First-principles data

## EuFe4P12 (Im-3)
DFT-r2SCAN results
slope of ln(magnetic moment) vs. ln(volume): 0.66
bulk modulus B: 157 GPa

## MnPd8Pt2 (C2/m)
DFT-r2SCAN results
slope of ln(magnetic moment) vs. ln(volume): 1.19
bulk modulus B: 189 GPa

## Ti2Co6B (titanium cobalt boride) (Fm-3m, cubic)
DFT-r2SCAN results
slope of ln(magnetic moment) vs. ln(volume): 1.68
bulk modulus B: 229 GPa

## La2MnPd4Ge3 (lanthanum manganese palladium germanide) (P-4m2, tetragonal)
DFT-r2SCAN results
slope of ln(magnetic moment) vs. ln(volume): 0.32
bulk modulus B: 111 GPa

## LuCo4B4 (lutetium cobalt boride) (P4_2/nmc, tetragonal)
DFT-r2SCAN results
slope of ln(magnetic moment) vs. ln(volume): 2.61
bulk modulus B: 242 GPa

## Ta-Nb-Fe compound Ta2NbFe3 (P4/mmm, tetragonal)
DFT-r2SCAN results
slope of ln(magnetic moment) vs. ln(volume): 2.72
bulk modulus B: 199 GPa

## Co-Sn compound Co2Sn3 (C2/c, monoclinic)
DFT-r2SCAN results
slope of ln(magnetic moment) vs. ln(volume): 5.18
bulk modulus B: 88.6 GPa

## NbFe6P4 (P-6m2)
DFT-r2SCAN results
slope of ln(magnetic moment) vs. ln(volume): 2.50
bulk modulus B: 160 GPa

## Rh-Pd-Ga compound Rh4PdGa3 (P4/mmm, tetragonal)
DFT-r2SCAN results
slope of ln(magnetic moment) vs. ln(volume): 1.59
bulk modulus B: 210 GPa

## Ni-Ir-Cu compound NiIr2Cu (P4mm, tetragonal)
DFT-r2SCAN results
slope of ln(magnetic moment) vs. ln(volume): 13.6
bulk modulus B: 235 GPa

## Mo-Cr-Ir compound MoCrIr6 (P-6m2, hexagonal)
DFT-r2SCAN results
slope of ln(magnetic moment) vs. ln(volume): 2.75
bulk modulus B: 335 GPa

## Sr-Ca-Mg compound Sr3Ca2Mg4 (P-3m1, trigonal)
DFT-r2SCAN results
slope of ln(magnetic moment) vs. ln(volume): -1.96
bulk modulus B: 20.4 GPa

## Ni-Pt compound NiPt3 (R-3m, rhombohedral)
DFT-r2SCAN results
slope of ln(magnetic moment) vs. ln(volume): 0.76
bulk modulus B: 242 GPa

## ScRuRhSb (F-43m)
DFT-r2SCAN results
slope of ln(magnetic moment) vs. ln(volume): 1.07
bulk modulus B: 179 GPa

## La-Co-Pt compound La8Co3Pt (P1, triclinic)
DFT-r2SCAN results
slope of ln(magnetic moment) vs. ln(volume): 3.73
bulk modulus B: 32.4 GPa

## Ni-Ru-Ir compound NiRuIr6 (P4/mmm, tetragonal)
DFT-r2SCAN results
slope of ln(magnetic moment) vs. ln(volume): 5.55
bulk modulus B: 343 GPa

## Ag3Mn3VS8 (silver manganese vanadium sulfide) (R-3m, rhombohedral)
DFT-r2SCAN results
slope of ln(magnetic moment) vs. ln(volume): 0.34
bulk modulus B: 72.1 GPa

## Cr23C6 (Fm-3m)
DFT-r2SCAN results
slope of ln(magnetic moment) vs. ln(volume): 6.23
bulk modulus B: 71.6 GPa

## LaMgGe (lanthanum magnesium germanide) (P4/nmm, tetragonal)
DFT-r2SCAN results
slope of ln(magnetic moment) vs. ln(volume): 0.96
bulk modulus B: 59.6 GPa

## Ca-Sc-Ni compound Ca3ScNi8 (R3m, rhombohedral)
DFT-r2SCAN results
slope of ln(magnetic moment) vs. ln(volume): 4.92
bulk modulus B: 111 GPa

## Sc-Ti-Zn compound Sc2TiZn3 (P4/mmm, tetragonal)
DFT-r2SCAN results
slope of ln(magnetic moment) vs. ln(volume): 1.17
bulk modulus B: 90.5 GPa

## Ti-Fe-Sn compound TiFe6Sn6 (P6/mmm, hexagonal)
DFT-r2SCAN results
slope of ln(magnetic moment) vs. ln(volume): 0.70
bulk modulus B: 111 GPa

## CuCrTiS4 (Ima2)
DFT-r2SCAN results
slope of ln(magnetic moment) vs. ln(volume): 0.43
bulk modulus B: 97.0 GPa

## BaSc2Sb2 (barium scandium antimonide) (I4/mmm, tetragonal)
r²SCAN+rVV10 results
slope of ln(magnetic moment) vs. ln(volume): 0.23
bulk modulus B: 40.1 GPa

## Mg-W-Fe compound MgWFe4 (F-43m, cubic)
DFT-r2SCAN results
slope of ln(magnetic moment) vs. ln(volume): 1.43
bulk modulus B: 154 GPa

## Pr-Mg-Ni compound PrMg2Ni9 (R-3m, rhombohedral)
DFT-r2SCAN results
remark: 4f moments left out
slope of ln(magnetic moment) vs. ln(volume): 1.36
bulk modulus B: 142 GPa

## Cr3Si (Pm-3n)
DFT-r2SCAN results
slope of ln(magnetic moment) vs. ln(volume): 10.9
bulk modulus B: 142 GPa

## La2ZnSi (lanthanum zinc silicide) (P2_1/m, monoclinic)
DFT-r2SCAN results
slope of ln(magnetic moment) vs. ln(volume): 1.08
bulk modulus B: 53.9 GPa

## Co(OH)2 (C2/m)
r²SCAN+U+rVV10 results
slope of ln(magnetic moment) vs. ln(volume): 0.01
bulk modulus B: 61.8 GPa
observed: Co(OH)2 (P-3m1): bulk modulus = 73.3 GPa

## La8Sn3Bi3 (C2)
r²SCAN+rVV10 results
slope of ln(magnetic moment) vs. ln(volume): 4.01
bulk modulus B: 51.7 GPa

## FeCoAlSi (iron cobalt aluminum silicide) (F-43m, cubic)
DFT-r2SCAN results
slope of ln(magnetic moment) vs. ln(volume): 10.9
bulk modulus B: 207 GPa

## SrY2Ni9 (R-3m)
DFT-r2SCAN results
slope of ln(magnetic moment) vs. ln(volume): 2.01
bulk modulus B: 129 GPa